Simulation summary

Formula; System; Functional; Lowest optical phonon at the zone centre (negative if imaginary) [cm⁻¹]
AuCd-type MoPt; -1.6% biaxial strain in the (010) plane; hybrid DFT (HSE06); 101.9